Computed values

crystal & space group & method & occupied S 3p band center relative to the valence band maximum [eV] \\
\hline
trigonal Cs1 S1 Se1 Y1 & P-3m1 & r2SCAN+rVV10 & -1.83 \\